Computed values

Q: What does HSE06 give for HfSnO4 (space group Cmmm) (cell parameters taken from SnGeO4)?
A: The calculated direct gap Eg,dir is 4.805 eV.

Task: estimate the bond-order (force field) result for Cd2SeTe (space group P3m1) (-1.5% (0001) biaxial strain).
Answer: E_strain 2.797 meV atom⁻¹ and half-trace of the in-plane stress tensor (compression negative) -1.080 GPa

Q: What does WC give for AlMn3C (space group Pm-3m) (FM state) (remark: doubtful: it includes the strain energy of another functional's geometry)?
A: The E_form is -0.2 eV atom⁻¹.

Q: What does r2SCAN give for a 2D sheet of SnTaS4 (both in-plane lattice constants changed by +3%)?
A: The calculated bandgap is 0.0 eV.

Task: estimate the rev-vdW-DF2 result for Ge2Ti2Te5 (space group P-3m1).
Answer: a-axis lattice constant 3.803 angstrom, unit-cell edge length c 18.56 angstrom, theoretical density 6.277 g/cm³, average nearest-neighbor distance 2.821 angstrom, shortest Ge nearest-neighbour distance 2.915 angstrom and d_max from Ge to its first coordination shell 3.263 angstrom

Task: estimate the GFN1-xTB (tight binding) result for GaN (-2% (0001) biaxial strain).
Answer: E_strain 7.247 meV atom⁻¹ and half-trace of the in-plane stress tensor (compression negative) -4.615 GPa

Task: estimate the PBEsol result for Cd2SSe (space group R3m) (+1% biaxial strain in the (0001) plane).
Answer: strain component in the direction normal to (0001) -0.894 %

Q: What does PET-OMAD-S (machine-learned potential) give for Ge4PbC3 (space group P3m1)?
A: The bulk modulus K is 96 GPa.

Q: What does PET-OMAD-S (machine-learned potential) give for Cd3S2Se (space group P3m1) (+1.5% (0001) biaxial strain)?
A: The average volume per atom is 26 Å³ per atom.

Q: What does optB88-vdW give for 15R-SiC (space group R3m)?
A: The direction-averaged hole mass mh (harmonic mean) is 0.619 m₀.
When SiC (6H, P63mc) is measured, the hole mass is 1 m_e (p-type, Hall measurements).

Task: estimate the PBEsol result for LaScO3 (space group R3c).
Answer: theoretical density 5.837 g/cm³, average nearest-neighbor distance 2.126 angstrom, a-axis lattice constant 5.731 angstrom, unit-cell edge length c 13.91 angstrom and mean bond length between the La site and its 6 nearest neighbours 2.498 angstrom
When LaScO3 (perovskite, Pnma) is measured, the density is 5.786 g/cm³ (from unit-cell volume).

Q: What does TPSS give for InN (+1.5% (0001) biaxial strain)?
A: The E_strain is 4.362 meV atom⁻¹ and the half-trace of the in-plane stress tensor (compression negative) is 3.300 GPa.

Task: estimate the rev-vdW-DF2 result for 2H-WTe2.
Answer: average volume per atom 25 Å³ per atom

Q: What does SCAN give for V2LaPbO5 (space group P4/mmm)?
A: The density of electronic states g(E) within roughly 0.2 eV on either side of the Fermi level is 0.508 states/eV per atom, the spin polarization around the Fermi energy is 78.16 % and the maximum site-projected spin moment is 1.528 μ_B.

Q: What does HSE06@PBE give for Sn3GeSi2N8 (space group Pm) (uniaxial strain ε = +1% along [001])?
A: The calculated bandgap is 2.2 eV.

Task: estimate the rev-vdW-DF2 result for PbSiCSn (space group P3m1) (at 1.5 GPa).
Answer: volume change -2.620 %